First-principles data

compound & system & functional & remark & valence band maximum below the vacuum level [eV] \\
\hline
boron phosphide & 2D form & WC & - & 5.2 \\
germanium monosulfide & 2D form & r2SCAN & - & 5.3 \\
AlBN2 & 2D form & PBEsol & - & 5.3 \\
BiSb5Se3Te6 & sheet & PBE0@PBE & - & 5.4 \\
ordered Zn0.5Hg0.5Br2 & 2D form, biaxial in-plane strain ε = +1.2% & SCAN & - & 7.1 \\
GeBiSbTe4 & 2D form & HSE06@PBE & doubtful & 5.2 \\
phosphorus & 2D form, biaxial in-plane strain ε = +1.6% & MS2 & - & 5.4 \\
BiSbSe2Te & 2D form & PBEsol & - & 5.7 \\